According to PBEsol, with HSE06's band energies, MgBeSe<sub>2</sub> (I-42d) has a weighted hole mobility of 44 cm²/(V s) and a hole mobility in the basal plane, where the crystal is tetragonal, trigonal or hexagonal of 51 cm²/(V s). According to PBEsol, with HSE06's band energies, Zn<sub>2</sub>SnSiP<sub>4</sub> (I-4) has a weighted hole mobility of 120 cm²/(V s) and a hole mobility in the basal plane, where the crystal is tetragonal, trigonal or hexagonal of 230 cm²/(V s).